Simulation summary

amorphous GaZnO_x (Ga/Zn = 5/1), Ga atom (bonded to 5 O; to 6 O without the defect; 2.12 Å from the defect) at an O vacancy (charge +2; the missing O was bonded to 3 Ga and 1 Zn; nearest metals Ga at 2.1 Å, Ga at 2.3 Å, Ga at 2.8 Å, Zn at 2.9 Å and Ga at 3.1 Å); HSE06 on r2SCAN geometries (remark: such values missed their lab check; a learned potential made the glass; includes a lasting rearrangement of the glass); C_Q (e²qQ/h) of ⁷¹Ga: 21.8 MHz